First-principles data

formula, symmetry, method, mean Sc Bader volume [Å3], mean Ag Bader volume [Å3], mean S Bader volume [Å3]
AgSc2S, Cmcm, DFT-r2SCAN, 11.8, 28.0, 25.7